DFT results

## Cd<sub>2</sub>Mg<sub>3</sub>Se<sub>6</sub>Zn (P-4m2, #115)
PET-OMat-S (machine-learned potential) results
G<sub>Hill</sub>: 17.26 GPa
Young's modulus (Voigt–Reuss–Hill average): 46.06 GPa
single-crystal elastic constant C11: 74.48 GPa
single-crystal elastic constant C12: 25.29 GPa
single-crystal elastic constant C13: 39.21 GPa
single-crystal elastic constant C33: 60.15 GPa

## LiTe<sub>2</sub>Y (P3m1, #156)
HSE06 results
calculated E<sub>gap</sub>: 2.06 eV